Calculated properties

amorphous indium gallium zinc oxide with an atomic ratio of In:Ga:Zn = 3:1:1, O atom (neighbours Zn at 1.95 Å (which has 4 O), Zn at 1.98 Å (3 O), Zn at 2.03 Å (4 O), Zn at 2.11 Å (4 O); 2.7 Å from the defect) at an O vacancy holding two H (charge +1; as two H on metals; the missing O was bonded to 1 In and 3 Zn; nearest metals Zn at 2.0 Å, Zn at 2.1 Å, In at 2.2 Å, Zn at 2.8 Å and Zn at 3.3 Å) by r2SCAN (remark: a learned potential made the glass; the structure isn't a minimum in HSE06; this form is never the stable one in HSE06) => s-projected atomic spin population (PAW sphere) 0.002 electrons, on-site p spin magnetisation within the PAW radius 0.080 electrons
Ru2Si [Pnma], off-center O on Ru's site, the 4c Ru site whose nearest neighbor is Si at 2.44 Å by RPBE (remark: not checked against measurements) => ΔE_f relative to the most stable O site (Ru-rich limit set by E_f = 0 for a native defect) 0.69 eV, ΔE_f relative to the most stable O site (Si-rich limit set by E_f = 0 for a native defect) 0.27 eV, formation energy relative to the most stable O site, at the midpoint of the chemical potential range 0.36 eV
Rh [#225], Y solute atom at an Rh lattice site, coherent TB on (111), by RPBE on r2SCAN geometries (remark: not checked against measurements) => segregation energy at the site closest to the fault plane (negative = bound) -0.051 eV, E_seg at the most stable site near the fault, negative for binding -0.118 eV
dissociation of [Ru(C2H7O7P2)(H2O)5]²⁺ into [Ru(C2H6O7P2)(H2O)4]⁺, H2O and H⁺ in water, ligand, in any protonation state: 1-hydroxyethane-1,1-diphosphonate by PBE0-D3(BJ)/SMD//B3LYP-D4 with 12 explicit outer waters (remark: the same calculation in ωB97M-V/SMD missed its lab check; the method's mean absolute error on like measurements is 2.2 log units) => dissociation constant (pKa, 25 °C) -2.4
wurtzite Al0.67Sc0.33N co-doped with Si on 4.17% of cation sites and C on 4.17% of anion sites, fully relaxed, single Al30Sc16Si2C2N46 SQS by HSE06 (remark: the same calculation in r2SCAN+rVV10 missed its lab check) => electromechanical coupling factor kt² 19.3 %
RuSi (ruthenium silicide) [#221], carbon trapped by the silicon vacancy, C coordinated by 1 Si and 4 Ru by r2SCAN => q_Bader(C) -1.35 e, volume of the C atom's Bader basin 10.1 Å³
amorphous In2O3 (a-In2O3), O atom (bonded to 4 In at 2.19 to 2.40 Å), pristine structure from quench run 2 by LAK on r2SCAN geometries (remark: such values missed their lab check; a learned potential made the glass) => ¹⁷O NMR quadrupolar coupling parameter C_Q 2.28 MHz
m-HfO2, hydrogen in an interstitial position adjacent to lanthanum on the hafnium site, N↑ − N↓ equivalent to 0 μB at q = 0 and 1 μB at q = -1 by HSE06 (remark: one charge is never the lowest (negative U)) => (0/−) defect level above the top of the valence band 5.59 eV, (0/−) defect level below the bottom of the conduction band 0.13 eV
polar o-Hf0.5Zr0.5O2 with 6.25% of the cations replaced by Cr and 1.56% of the O sites left vacant as compensation, fully relaxed, single Hf15Zr15Cr2O63 SQS by r2SCAN+rVV10 (remark: not checked against measurements) => bulk modulus (Voigt–Reuss–Hill average) 208 GPa, Hill-averaged shear modulus 105 GPa
monocation [Hg(C5H7O2)(H2O)]⁺ in water solution, linear, singlet, ligand bound by 1 C; ligand, in any protonation state: acetylacetonate by B3LYP-D4/C-PCM with no outer waters => O–H distance for the bond involving the most positive hydrogen atom 0.976 Å, zero-point vibrational energy (ZPVE) 355.3 kJ/mol, mercury coordination number (CN) 2
gaseous GeF, name: fluorogermylidyne radical by binary-encounter-Bethe (BEB) theory on Hartree-Fock orbitals with an ωB97M-V threshold (remark: not checked against measurements) => electron kinetic energy at the ionisation cross-section peak (E_peak) 69 eV
near-interface regular Zn–O bond, a-HfO2 on a-InGa3Zn2O8, 0.2 Å into the amorphous InGa3Zn2O8 from interface 2, total charge 0, reaction: Zn-O + H2 → Zn-H + H-O by RPBE (remark: one path at one site in one model; not checked against measurements) => initial-state energy on the reaction path, measured from the bare neutral site and isolated H2 2.05 eV, energy of the transition state with respect to the neutral site plus free H2 2.14 eV, ΔE_FS vs. neutral site + H2(g) 1.38 eV
erbium-doped wurtzite GaN (41.7% of cation sites), fully relaxed, single Ga28Er20N48 SQS by r2SCAN+rVV10 (remark: not checked against measurements) => a lattice parameter 3.438 Å, c-axis lattice constant 5.312 Å
Cu substituting for Co at the Σ5 (310)[001] symmetric tilt grain boundary in fluorite CoSi2, solute coverage 1.12 atoms/nm² by r2SCAN (remark: not checked against measurements; a lower structure may exist) => ΔE_seg, most stable site, referenced to the like site in bulk CoSi2 (negative for binding) -0.77 eV
the reaction Ru(C2H5)Cp(CO)2* → Ru(CH3CH)Cp(CO)2* + H* on Ru(0001) precovered with 3.1 C2H5 per nm², 1.59 nm² cell by optB88-vdW//rev-vdW-DF2 (remark: the same calculation in rev-vdW-DF2 missed its lab check on clean surfaces' barriers; the barrier may be too high, as the path starts above the reactants' lowest state) => E_a from the adsorbed reactant 0.69 eV, apparent activation energy relative to the gas-phase reactant -2.06 eV, TS energy shift, covered minus clean surface, gas-referenced 0.23 eV
tetragonal (P42/nmc) ZrO2 doped with 6.25 at.% Si (cation basis), fully relaxed, single Zr30Si2O64 SQS by r2SCAN+rVV10 => calculated density 5.928 g cm⁻³, effective phonon frequency of the polar modes 227 cm-1
intermediate in the aqueous cleavage of the Si-O bond of Si(CH3)3-OSi(CH3)2(OSi(CH3)3) by OH⁻, 3 further explicit waters, etchant at 1 mol/L, associative path; at this point: adduct by ωB97M-V/SMD//B3LYP-D4 => Si–O(leaving group) Wiberg bond index 0.46, IAO-derived charge of the silicon center 1.50 e, IAO-derived partial atomic charge on the O being displaced -1.00 e
ion-pair production in the gas phase (e + GaH2I → GaH2⁺ + I⁻ + e) by r2SCAN-D4//ωB97X-D3(BJ) (remark: not checked against measurements) => thermodynamic threshold (T = 0 K) 7.43 eV
free-standing (001) slab of polar orthorhombic (Pca21) Hf0.5Zr0.5O2 with 6 cation layers, in-plane cell relaxed, areas from the as-cut cell, no adsorbates, polar axis along [001], Hf and Zr on alternating planes, faces identified by the as-cut polarization by PBEsol on r2SCAN+rVV10 geometries (remark: not checked against measurements; the film left that phase as it relaxed, and what it became depends on the search) => slab energy in excess of the bulk crystal divided by the total area of both surfaces 0.929 J/m², ΔE_tot w.r.t. the bulk P21/c phase 311.3 meV per cation, vacuum-level shift on going from the negatively to the positively polarised face 0.01 eV
amorphous indium gallium zinc oxide with an atomic ratio of In:Ga:Zn = 10:1:1, O atom (bonded to 2 In and 1 Ga; 2.75 Å from the defect) at interstitial H (charge -1; as a hydroxyl; nearest metals Ga at 2.4 Å, In at 2.4 Å, Zn at 2.6 Å, In at 2.8 Å and In at 3.1 Å) by HSE06 on r2SCAN geometries (remark: such values missed their lab check; a learned potential made the glass; metals trap two of the electrons, and in HSE06 such forms are almost never as stable as charge +1; includes a lasting rearrangement of the glass) => ¹⁷O NMR quadrupolar coupling parameter C_Q 5.61 MHz
a-InGaZnO4 (cooling rate 270 K/ps), In atom (with a share of the trapped electrons; neighbours O at 2.05, 2.13 and 2.18 Å; nearest metal In at 2.80 Å; 4.16 Å from the defect) at an O vacancy holding one H (charge -1; as H on metal; the missing O was bonded to 2 In and 2 Ga; nearest metals Ga at 1.8 Å, Ga at 2.3 Å, In at 2.5 Å, Zn at 3.4 Å and In at 3.5 Å) by HSE06 ΔSCF on r2SCAN geometries (remark: not checked against measurements; a learned potential made the glass; the structure isn't a minimum in HSE06; it may ionize in a larger cell; metals trap two of the electrons, and in HSE06 such forms are almost never as stable as charge +1; includes a lasting rearrangement of the glass; without the cell's charged background, about 0.2 eV higher per unit of positive charge) => In 3d core-level shift (CLS) from the mean In binding energy in the pristine film -0.49 eV
Σ31 (651)[-111] symmetric tilt grain boundary in bcc W by RPBE (remark: not checked against measurements) => separation work 4.41 J/m²
alpha-quartz SiO2, hydrogen in an interstitial position, N↑ − N↓ equivalent to 0 μB at q = +1 and 1 μB at q = 0 by HSE06 (remark: one charge is never the lowest (negative U); one vibration describes it poorly; such values missed their lab check) => S (q = +1, from the q = 0 geometry) 60, effective mode energy in charge state +1, one-dimensional +1/0 configuration coordinate 87 meV, effective mode energy in charge state 0, one-dimensional +1/0 configuration coordinate 34 meV
rearranged form of amorphous Si3N4 with NH2 and NH, one impact of a neutral 25 eV Ar atom, incident along the normal, aimed at a point 0.1 Å from the highest Si atom, on a line that passes 0.60 Å from H 0.7 Å above the top and 0.66 Å from N at the top, slab at 0 K by r2SCAN molecular dynamics (remark: not checked against measurements; a longer run might end differently; one trajectory, not a mean; a learned potential made the glass) => number of the slab's bonds left broken (between the atoms that remain, after relaxing) 4, number of new bonds in the slab (between the atoms that remain, after relaxing) 5
thermal ALD of CoSi on Co/Si-terminated CoSi(100) using the pulse sequence Co(acac)2/Si2Cl6/H2, doses: 10 Pa for 2 s then 100 Pa for 10 s then 100 Pa for 10 s, with 5 s purges, acac: acetylacetonate by a mean-field microkinetic model on rev-vdW-DF2 (worse than guessing on published processes) (remark: this model missed its lab check; growth from the precursor alone may be false; the model has no sink for the precursor's carbon, so any that stays limits growth; some by-products' volatility is assumed; by-products leave only because the model's crowding weakens their binding; self-limited growth, with solid SiC favoured) => net growth per cycle of cobalt at a deposition temperature of 300 °C 0.62 atoms/nm², net growth per cycle of silicon at a deposition temperature of 300 °C 0.62 atoms/nm²
layered hexagonal AlN doped with 8.33 cat% La, held flat, pinned to the wurtzite polymorph's (0001) surface mesh, biaxial in-plane strain of +2%, cation disorder from a single Al44La4N48 SQS by PBEsol (remark: not checked against measurements) => a lattice parameter 3.250 Å, c-axis lattice constant 4.527 Å
Cr/h-BN free-standing monolayer with a pentagon-heptagon grain boundary, tilt angle 21.8°, homoelemental B-B bonds (one Cr atom) by HSE06+rVV10 on r2SCAN+rVV10 geometries (remark: the same calculation in r2SCAN+rVV10 missed its lab check) => maximum binding energy over all sites, relative to the free atom (positive = bound) 0.54 eV, transition-state energy for penetration relative to the free atom 2.92 eV, relative energy of the deepest site (zero: adatom on pristine sheet) -0.35 eV, ΔE_TS for passing through the sheet (ref. adatom on pristine sheet) 3.10 eV
Si, native silicon interstitial adjacent to a substitutional indium dopant, charge 0, spin 1/2, about Cs symmetry, nucleus: Si with 4 Si at 2.36 to 2.37 Å, 4.35 Å from the atom with the most spin, mean of 2 alike by HSE06 (remark: probably depends on the cell's size; the isotropic part lacks core polarization) => Si-29 contact hyperfine constant -59.2 MHz, b(²⁹Si) (A∥ = a + 2b) -1.02 MHz
reaction Al(iPr-amd)I* → Al(iPr-amd)* + I* on Al/Co-terminated CoAl(110), iPr-amd: N,N'-diisopropylacetamidinate by r2SCAN+rVV10//rev-vdW-DF2 (remark: this method puts whole depositions too far uphill; a bond is so stretched that an adsorbate may be little more than its pieces; the slab's lower magnetic state isn't used) => ΔE_rxn (species adsorbed separately) -0.05 eV
the gas-phase ion-pair formation e⁻ + GaH3(NHMe2) → GaH3⁻ + HNMe2⁺ + e⁻ by CCSD(T)//ωB97X-D3(BJ) (remark: not checked against measurements) => thermodynamic threshold (T = 0 K) 9.11 eV
zinc- and molybdenum-codoped wurtzite AlN, with 6.25% and 2.08% of cation sites occupied, respectively, unstressed single-domain crystal, disorder represented by a single Al44Zn3MoN48 quasirandom cell by PBEsol (remark: not checked against measurements) => stress-form piezoelectric constant (e33) 1.64 C m⁻², stress-form piezoelectric constant (e31) -0.64 C m⁻², stress-form piezoelectric constant (e15) -0.32 C m⁻², substrate-clamped piezoelectric coefficient (e31,f) -1.19 C m⁻²
amorphous Al2O3 with 7.2×10¹⁴ OH/cm², reaction O-H* + SiMe2(NMe2)2 → O-SiMe2(NMe2)* + HNMe2 (SiMe2(NMe2)2 = bis(dimethylamino)dimethylsilane), A = 1.11 nm², P = 10 Pa by transition-state theory on rev-vdW-DF2//r2SCAN+rVV10 (remark: this method missed its lab check on sticking probabilities; a higher saddle may lie on the way; one patch of a glass that a learned potential made; the slab has a lower form) => Arrhenius activation energy of the surface reaction starting from the adsorbed state at 250 °C 0.70 eV, log10 of the rate constant from the adsorbed state in s⁻¹ at 250 °C 4.9, log10 of the reaction probability at 250 °C -5.7